Calculated properties

At the rev-vdW-DF2 on r2SCAN+rVV10 geometries level, one H2 molecule in OSG (SiCOH) with two methyl groups per three Si atoms (modeled as Si₂₇C₁₈O₄₅H₅₄) (at the limiting constriction of one model cell, a ring with 13 Si and 13 O, centered 1.39 Å from the closest atom of the gas-free glass, tightest contact H–H at 2.20 Å) (remark: not checked against measurements; the glass is a bond-switching model) shows an overall permeation barrier along the optimal minimum-energy path (MEP) through the glass, referenced to the isolated gas species of 0.26 eV and a diffusion activation energy ED (maximum along the most favourable pathway through the glass, measured from the most stable site) of 0.42 eV.
At the r2SCAN on r2SCAN+rVV10 geometries level, one H2 molecule in a-SiO₂ with a low mass density (at the migration bottleneck of one glass model, inside a ring with 8 Si and 8 O members, centred 2.79 Å from the nearest atom before gas insertion, tightest contact 2.58 Å from guest H to host O) (remark: not checked against measurements; the glass is a bond-switching model) shows an overall permeation barrier along the optimal minimum-energy path (MEP) through the glass, referenced to the isolated gas species of 0.02 eV and a diffusion activation energy ED (maximum along the most favourable pathway through the glass, measured from the most stable site) of 0.07 eV.